Simulation summary

OsAl (space group Pm3̄m, No. 221), freestanding nanowire (growth direction [110], diameter 0.8 nm), 16 atoms per repeat, as Al8Os8 by r²SCAN => fraction of bulk bonds broken in the ideal cut (bond cutoff 3.12 Å) 34 %, fraction of undercoordinated atoms in the ideal bulk-cut structure 88 %
Ni₂Al₃ (space group P3̄m1, No. 164), freestanding nanowire (growth direction [0001], diameter 0.84 nm), 20 atoms per repeat, as Al12Ni8 by r²SCAN => fraction of bulk bonds broken in the ideal cut (bond cutoff 2.91 Å) 29 %, fraction of undercoordinated atoms in the ideal bulk-cut structure 75 %
Ti (space group P6₃/mmc, No. 194), freestanding nanowire (growth direction [101̄0], diameter 1.02 nm), 24 atoms per repeat by r²SCAN => fraction of bulk bonds broken in the ideal cut (bond cutoff 3.45 Å) 27 %, fraction of undercoordinated atoms in the ideal bulk-cut structure 75 %
TaSi₂ (space group P6₂22, No. 180), freestanding nanowire (growth direction [0001], diameter 0.65 nm), 15 atoms per repeat, as Ta5Si10 by r²SCAN => fraction of bulk bonds broken in the ideal cut (bond cutoff 3.13 Å) 41 %, fraction of undercoordinated atoms in the ideal bulk-cut structure 93 %